Calculated properties

CrHfAs2 [No. 164], biaxially strained by -1% in the (0001) plane by LDA => average DOS within approximately ±0.4 eV of the Fermi level 0.559 states/eV per atom, largest single-site spin moment (m_max) 2.624 μB
RuIr2 [No. 63] by r2SCAN+SOC => average DOS within approximately ±0.4 eV of the Fermi level 1.004 states/eV per atom
Pt4S2Se5Te [No. 156] by LDA => average DOS within approximately ±0.4 eV of the Fermi level 0.290 states/eV per atom
InGaAs2 [R-3m] by GGA-PBEsol => average DOS within approximately ±0.4 eV of the Fermi level 0.088 states/eV per atom, frequency of the highest optical mode at Γ in the computed cell 256.6 cm^-1